DFT results

Within DFT-LDA, TiSnSe4 (P2/m, #10) (remark: doubtful: it includes the strain energy of another functional's geometry) is found to have a formation energy per atom of -0.72 eV per atom.
Within r2SCAN meta-GGA, ordered W0.5Mo0.5N (Imm2, #44) is found to have an electronic DOS in a window of about ±0.2 eV centered on the Fermi energy of 0.514 states/eV per atom and an average band velocity magnitude at EF of 5.949 10⁵ m/s.
Within HSE06 hybrid DFT, boron subphosphide (R-3m, #166) is found to have a calculated lowest direct bandgap of 3.484 eV.
Within vdW-DF2, Hf3S2Se2Te2 (C2/m, #12) is found to have a calculated electronic band gap of 0.00 eV.
Within DFT (PBEsol), a rock-salt barium sulphide(110) slab (Fm-3m, #225) (13.7 Å slab) is found to have a mean nearest-neighbour (NN) spacing of 3.057 Å, a vertical distance between the film's topmost and bottommost nuclei of 10.99 Å and a smallest interatomic separation of 3.021 Å.
Within DFT (PBE), Al4BAs5 (R3m) (remark: doubtful: the k-mesh, or the interpolation on it, may be too coarse) is found to have a cell parameter a of 3.987 Å and a unit cell dimension c of 47.83 Å.
Within DFT (PBE), WMoGe2Si2 (Cmmm, #65) is found to have a lowest q = 0 optical phonon frequency ν_opt (minus sign if imaginary) of 153.9 cm-1.
Within DFT-LDA, a Ge_{Ga} center (site 3 of 5) in ordered GaP0.2Sb0.8 (R3m, #160) (x_Ge = 6.67%) is found to have an electronic DOS in a window of about ±0.4 eV centered on the Fermi energy of 0.125 states/eV per atom.
Within DFT (PBE), Mo substituting for V in VTaC2 (R-3m) (14.3% Mo) is found to have an electronic DOS in a window of about ±0.4 eV centered on the Fermi energy of 0.433 states/eV per atom.
a PtPd2Ni3Si3(010) slab (Amm2, #38) (15.9 Å slab) was studied in DFT (PBE), where its work function Φ equals 4.72 eV.
Within SCAN, a Zn_{In} center (site 3 of 3) in ordered In0.5Ga0.5P (P3m1, #156) (1 out of 9) is found to have a calculated largest Eg near the Fermi energy of 0.804 eV and a calculated gap between the highest occupied and lowest unoccupied levels of 0.000 eV. Experimentally, In0.5Ga0.5P (phase not stated) has a band gap of 1.83 eV (p-type).
a PtPdSi2(010) slab (Pmc2_1, #26) (12.2 Å slab) was studied in DFT (PBEsol), where its work function Φ equals 4.85 eV.
Within HSE06 hybrid DFT, a Hg2Zn3S4Se(11-20) slab (R3m, #160) (4.0 Å slab) is found to have an EA of 3.52 eV.
a NaCl-type lithium hydride(110) slab (9.9 Å slab) was studied in DFT (PBEsol), where its E_surf equals 0.80 J m-2.
Within DFT-LDA, the (100) surface of Mn2Sb (P4/nmm) (7.7 Å film) (remark: not the ground state; doubtful: the cells may differ in a second way, such as a distortion that only some of them made, so their differences needn't come from the stated change) is found to have an electronic DOS in a window of about ±0.2 eV centered on the Fermi energy of 0.933 states/eV per atom, a spin polarization ratio near the Fermi energy of -13.16 % and a maximum atom-resolved spin moment of 3.396 μB.
Within DFT (PBE), an In3P2As(11-20) slab (P3m1, #156) (4.3 Å slab) is found to have an E_surf of 0.42 J m-2.